Simulation summary

Ti2Pd5Pt [Pbam] by DFT-r2SCAN → electric field gradient V_zz at Pt -14.9 ×10²¹ V/m², η_Q(Pt) 0.10